non-crystalline In-Ga oxide of metal composition In:Ga = 3:1, O atom (bonded to 4 In; 2.72 Å from the defect) at an O vacancy with one H 3.2 Å away (charge -1; as H on metal; the missing O was bonded to 4 In; the metals nearest to the vacant site are In at 1.8 Å, In at 1.8 Å, In at 2.4 Å, In at 3.8 Å and In at 3.8 Å); LAK on r²SCAN geometries (remark: such values missed their lab check; a learned potential made the glass; metals trap two of the electrons, and in HSE06 such forms are almost never as stable as charge +1); quadrupole coupling C_Q of ¹⁷O 0.74 MHz
gaseous WSCl4, name: tetrachlorosulfidotungsten; binary-encounter-Bethe (BEB) theory on G0W0 levels//ωB97X-D3(BJ) (remark: not checked against measurements); peak total electron-impact ionization cross section 22.1 Å²; electron energy at the peak of the ionization cross section 68 eV
orthorhombic NiSi in Pnma, no. 62, vacancy-mediated Hf diffusion, on Ni's site, paired with a vacancy of Ni, axes b < a < c; RPBE on r²SCAN geometries (remark: the same calculation in r2SCAN missed its lab check; an upper bound); activation energy of diffusion at a fixed vacancy concentration 1.26 eV
rhombohedral Sb2Te3 in R-3m, Ca on Sb's site, in the growth that favours it most, with chemical potentials relative to the elements of -3.83 eV for Ca and -0.33 eV for Sb; r²SCAN+rVV10 with HSE06 band edges + a hydrogenic model with r²SCAN's band mass (remark: an unsure finite-size correction; not checked against measurements); formation energy with Fermi level at valence band top (charge 0) 0.36 eV
hexagonal NbSi₂ in P6₂22, no. 180, isolated [21̄1̄0] wire in vacuum, 1.18 nm in diameter,, 36 atoms per repeat, as Nb12Si24; RPBE on rescaled r²SCAN geometries (remark: partly reconstructed from the ideal cut; functionals differ widely on its moments; its moments gain little, and may vanish with more k-points); largest atomic magnetic moment 0.14 μB; lowest atomic magnetic moment (negative if opposed to the largest) -0.04 μB; net sum of the atomic magnetic moments (per 36-atom cell) 0.16 μB
wz-ZnO with Sc and compensating vacancies on 8.33% and 4.17% of the cation lattice sites, respectively, stress-free, one quasi-random Zn42Sc4O48 cell; r²SCAN+rVV10; mean Born effective charge of Zn (perpendicular to c) 2.07 e; mean Born effective charge of Zn (along c) 2.10 e; mean Born effective charge of Sc (perpendicular to c) 3.22 e; mean Born effective charge of Sc (along c) 3.55 e; mean Born effective charge of O (perpendicular to c) -2.08 e; mean Born effective charge of O (along c) -2.14 e
Hf in P63/mmc, Mo on Hf's site; optB86b-vdW on r²SCAN geometries (remark: not checked against measurements); solution energy (against bulk Mo) 1.01 eV
wurtzite AlN in P63mc, As on Al's site, net spin 0 μB at charge 0 and 1 μB at charge -1; DD-r²SCAN (remark: one charge is never the lowest (negative U); the carrier changes its orbital on the way; from an extrapolated curve; such barriers missed their lab check, and real ones can be far lower); classical capture barrier from the configuration-coordinate curves (electron capture at charge 0) 0.00 eV
a C dangling bond (backed by three C, a C on a Si site of the top layer) with As in place of the C near the interface of SiO2 on the polar faces of 4H-SiC (model 4), 1.1 Å into the 4H-SiC from interface 1, the Si face, (0001), of 4H-SiC against SiO2; HISS (remark: one site in one model; not checked against measurements); passivation reaction energy (negative if exothermic) exchanging atoms with grey As and graphite (Fermi level at mid-gap of 4H-SiC) -2.69 eV
tetragonal HfSiO₄ in I4₁/amd, no. 141, Y at the Hf position adjacent to P at the Si position (Y_Hf–P_Si), charge -1, spin 1/2, about C1 symmetry, nucleus: Si with 4 O at 1.62 to 1.63 Å, 5.47 Å from the atom with the most spin; r²SCAN on HSE06 geometries (remark: this charge is never the stable one; the isotropic part lacks core polarization); isotropic ²⁹Si hyperfine coupling a -2.06 MHz; axial ²⁹Si hyperfine coupling b (A∥ = a + 2b) -0.24 MHz
an intermediate of the gas-phase insertion AlCl3 + GeH2 → Al(GeH2Cl)Cl2, singlet, with both the old and the new bonds; ωB97M-V//ωB97X-D3(BJ) (remark: not checked against measurements); enthalpy at 298 K relative to the separated reactants -112.7 kJ/mol
Ni-for-Al substitution at the coincidence-site-lattice interface of θ-CuAl₂(001) (Al-terminated) and α-quartz SiO₂(0001) (O-terminated), one solute atom per 1.08 nm², matched at 3:5 surface cells, rotated by 15°, SiO2 strained by 3.5% and -0.4%; r2SCAN (remark: this method missed its lab check; an idealized interface, with no sites tried inside the SiO2; the partner has distorted; may depend strongly on the coverage; the conductor would break within itself first; the fracture surfaces are metastable; the bare oxygen-rich face may have a lower form); Rice-Wang change in the work of separation per solute atom (negative if embrittling) (solute on the CuAl2 fracture surface) 0.56 eV; change in the work of separation per area (solute on the CuAl2 fracture surface) 0.08 J/m²
CdSe in F-43m, in tension along [100], other stresses relaxed; r2SCAN (remark: this method missed its lab check; in r2SCAN an instability sets in before the peak); ideal tensile strength (first peak of the true stress) 18.9 GPa; ratio of the ideal strength to the Young's modulus 0.775
B1-phase AlN with Li occupying 12.5% and Ta occupying 12.5% of cation sites, stress-free, one quasi-random Al36Li6Ta6N48 cell; r2SCAN (remark: the same calculation in HSE06 missed its lab check); calculated band gap (counting any defect levels) 1.25 eV
hydroxylated wurtzite ZnO(0001) surface with 5.6 OH per nm² in bridge sites, surface O atom (bonded to 2 Zn, and to Ga of the adsorbate; 0.1 Å above the adsorbate-free surface's top heavy atom) beside the adsorbed product of the step O-H* + O-GaMe2* → (O)2GaMe* + CH4 (earlier: GaMe3 binds at O-H and loses Me as CH4), coverage 0.92 per nm²; r²SCAN on r²SCAN+rVV10 geometries (remark: the slab has an unscreened polarization field; the product may have lower forms); Bader charge of O (ground state) -1.30 e; Bader charge of O (with the core hole, counting its charge) -0.80 e
gas-phase insertion of Ir(acac) into CH₄ to form IrH(acac)(CH₃), acac: acetylacetonate; transition-state theory with Eckart tunneling on ωB97M-V//ωB97X-D3(BJ) (remark: this method missed its lab check on rates; in ωB97M-V at 300 °C it's limited by collisions, so only an upper bound; overstated, as the saddle lies below the reactants; may be far slower at low pressure); log10 of the rate constant in cm³ molecule⁻¹ s⁻¹ (100 °C, high-pressure limit) -9.2; log10 of the rate constant in cm³ molecule⁻¹ s⁻¹ (200 °C, high-pressure limit) -9.2; log10 of the rate constant in cm³ molecule⁻¹ s⁻¹ (300 °C, high-pressure limit) -9.2; log10 of the rate constant in cm³ molecule⁻¹ s⁻¹ (400 °C, high-pressure limit) -9.1
InP, N at the P position adjacent to Be at the In position (N_P–Be_In), charge +2, Cs symmetry, local vibrational mode: the 8th highest of 9 found about its light atoms, in a phonon gap; r2SCAN (remark: its lab check passed, but had no case like this); harmonic wavenumber 209 cm-1; harmonic wavenumber (¹⁵N in place of ¹⁴N at the defect's N) 207 cm-1
amorphous phase of Zn₂SiO₄, reaction Zn-O + HF → Zn-F + H-O of one molecule with one Zn-O bond, at one 2.05 Å bond picked as typical, with the attacked Zn bonded to 4 O, and the leaving O to 1 Si and 2 Zn at angles of 104° and 116° to the bond; PBE0-D3(BJ) on r²SCAN+rVV10 geometries (remark: barely checked against measurements; a learned potential made the glass; other bonds change too; probably about 0.2 eV too low, to judge by coupled cluster on molecules; the search is unsure in glasses with a metal); transition-state energy (relative to the free gas and the empty glass) 1.04 eV; activation barrier (from the molecule's lowest state beside the bond) 1.17 eV
reaction Hf(CH3O)(MeCp)2(NH2)* → Hf(CH3O)(MeCp)2* + NH2* on Hf/N-terminated HfN(100); RPBE//rev-vdW-DF2 (remark: this method puts whole depositions too far uphill); reaction energy (each species adsorbed separately) 0.50 eV
hexagonal La₂O₃ in P3̄m1, no. 164, Co at the La position (Co_La), net spin 3 μB at charge -1 and 2 μB at charge -2, in a metastable form at charge -2; DD-r²SCAN (remark: it has rearranged away from the named sites; such values missed their lab check); vertical photoionization energy (electron release from charge -2) 2.93 eV
zinc-blende GaAs in F-43m, interstitial Mo, net spin 2 μB at charge +2 and 1 μB at charge +1; DD-r²SCAN (remark: such values missed their lab check); relaxation energy (charge +2, from the geometry of charge +1) 0.15 eV; Huang Rhys factor (charge +2, from the geometry of charge +1) 11; effective phonon energy (charge +2, along the +2/+1 configuration coordinate) 13 meV; relaxation energy (charge +1, from the geometry of charge +2) 0.16 eV; Huang Rhys factor (charge +1, from the geometry of charge +2) 11; effective phonon energy (charge +1, along the +2/+1 configuration coordinate) 14 meV
CCHC adsorbed on the Ir(100) surface; rev-vdW-DF2; net Bader charge on the adsorbate -0.53 e; work function change on adsorption (one adsorbate per 1.19 nm²) -0.39 eV; highest harmonic wavenumber of the adsorbate 3094 cm-1
MoO₂Cl₂(ads) on Cl-precovered Mo(321) with an Cl areal density of 7.2 × 10^14 cm⁻², 1.11 nm² cell; optB88-vdW//rev-vdW-DF2 (remark: the same calculation in rev-vdW-DF2 missed its lab check on clean surfaces; the layer rearranges into a higher form than its reference, and a lower one may exist; an adsorbed state may be short-lived; it may split as it lands); change in adsorption energy from the clean surface (positive if weaker) 2.94 eV
ordered Hf₀.₅Zr₀.₅O₂ in Pc, no. 7, Ti at the Hf position adjacent to Ga at the Hf position (Ti_Hf–Ga_Hf), an ordered alloy, in its lowest form at each charge; r2SCAN (remark: the pair may not be bound; not checked against measurements); transition level above valence band (-2/-3) 4.32 eV; pressure coefficient of the transition level's height above the valence band (-2/-3) 25 meV/GPa; pressure coefficient of the transition level's depth below the conduction band (-2/-3) -12 meV/GPa
rearranged configuration of F- and NH-bearing amorphous Si₃N₄, one impact of a neutral 5 eV H atom, incident along the normal, aimed at a point 0.1 Å from the highest Si atom, on a line that passes 0.69 Å from F 0.6 Å above the top and 0.10 Å from Si 0.8 Å below the top, slab at 0 K, depths below the host's highest atom, negative above it; r²SCAN molecular dynamics (remark: one trajectory, not a mean; a learned potential made the glass); distance from the projectile to its nearest atom (at 54.1 fs) 2.94 Å
a free-standing (001) film of 6 cation layers cut from monoclinic (P21/c) ZrO2, 2×1 cell, bare, doped with 1 La for Zr and 1 interstitial H per 54 Å² cell, dopants in the second cation layer; one-shot HSE06 on r²SCAN+rVV10 orbitals and geometries (remark: the same calculation in r2SCAN+rVV10 missed its lab check); segregation energy from the film's middle (negative if favorable) -0.957 eV per La
formation of [Ga(C₂H₄NO₂)₃] and 2 H₂O from [Ga(C₂H₄NO₂)₂(H₂O)₂]⁺ and C₂H₄NO₂⁻ in aqueous solution, ligand, in any protonation state: glycinate; r²SCAN-D4/SMD//B3LYP-D4 with no outer waters (remark: the same calculation in ωB97M-V/SMD missed its lab check; the method's mean absolute error on like measurements is 10.1 log units); log10 of the binding constant at 25 °C 16.8
SiH3(NMe2) adsorbed on bare zinc-blende ZnS(110), coverage 0.82 per nm², intact; rev-vdW-DF2//r²SCAN+rVV10 (remark: the same calculation in r2SCAN+rVV10 missed its lab check); adsorption energy (negative if bound) -0.84 eV
wurtzite GaN alloyed with Ca and Si at 8.33% and 8.33% of the cation sites, respectively, (0001) film at 0% biaxial strain, one quasi-random Ga40Ca4Si4N48 cell; r²SCAN+rVV10 (remark: the same calculation in HSE06 missed its lab check); calculated band gap (counting any defect levels) 2.02 eV
all-amorphous HfO₂-on-Al₂O₃ stack, O atom (bonded to 3 Al at 1.76 to 1.83 Å; 2.5 Å from the defect's centre; 3.8 Å into the amorphous Al2O3 from the other interface) at an O vacancy (charge +2; 5.1 Å into the amorphous Al2O3 from the interface) in a stack; PBEsol ΔSCF on HSE06 geometries (remark: atoms' shifts narrowly missed their lab check; one small model of the interface; includes a wider rearrangement of the stack); core-level O 1s binding-energy shift (relative to the same atom without the defect) 0.56 eV; initial-state part of the O 1s shift (relative to the same atom without the defect) 0.56 eV; final-state (screening) part of the O 1s shift (relative to the same atom without the defect) 0.00 eV
In₂O₃ (amorphous), In atom (bonded to 6 O; 2.54 Å from the defect) at interstitial H (charge +1; as a hydroxyl; nearest metals In at 2.5 Å, In at 2.6 Å, In at 2.6 Å, In at 3.0 Å and In at 3.4 Å); r2SCAN (remark: such values missed their lab check, which had only other elements; a learned potential made the glass; the sign means little, as η is near 1); quadrupole coupling C_Q of ¹¹⁵In -62 MHz; field-gradient asymmetry η 0.98
cubic TaC in Fm3̄m, no. 225, vacancy-mediated Cd diffusion, on Ta's site, paired with a vacancy of Ta; r2SCAN; Bader charge of Cd (in the lowest state) 0.99 e; magnetic moment of Cd (in the lowest state) 0 μB; relaxation volume (in the lowest state) 2.3 Å³; shortest Cd-C distance (in the lowest state) 2.32 Å